DFT results

Q: What does r²SCAN give for a Si(N) center in Al7BN8 in Cm (ordered alloy, lattice site 2a, coordination shell B ×1, Al ×3 at avg. 1.83 Å)?
A: The no. of unpaired electrons for defect charge +5 is 0.0, the no. of unpaired electrons for defect charge +4 is 1, the no. of unpaired electrons for defect charge +3 is 0.0, the no. of unpaired electrons for defect charge 0 is 1, the no. of unpaired electrons for defect charge -1 is 0.0 and the Si local moment for q = +4 (PAW sphere) is 0.16 μ_B.